DFT results

We ran SG4 on a neutral Pd monovacancy (site 3 of 3) in monoclinic Pd-Au compound Pd₅Au (C2/m) (Au-rich limit, 36-atom supercell) (remark: doubtful: it includes the strain energy of another functional's geometry) and found that its energy of formation is 1.6 eV.
We ran AM05 on a (110)-oriented surface of monoclinic magnesium molybdenum nitride Mg₃MoN₄ (C2/m) (slab thickness = 11.2 Å) and found that its ionization energy is 4.1 eV.
When monoclinic Pb₄Sn₄Se₂Te₅S (C2/m) is calculated with DFT (r2SCAN) (remark: doubtful: the cell and its end members may not have kept one structure), the mixing energy relative to Pb₂Sn₂SeTe₃ and Pb₂Sn₂SeS₃ in the Cmmm structure is 6.504 meV per atom.
We ran DFT (PBEsol) on tetragonal magnesium lanthanum indium silicide Mg₂LaInSi (I4mm) and found that its elastic stiffness coefficient c33 is 83.11 GPa, its elastic stiffness coefficient c44 is 36.84 GPa, its ν_H is 0.281, its polycrystalline longitudinal elastic wave velocity v_l is 4.636 km s⁻¹, its transverse wave speed c_T in a polycrystalline solid is 2.557 km s⁻¹ and its elastic Debye temperature θ_D is 296.8 K.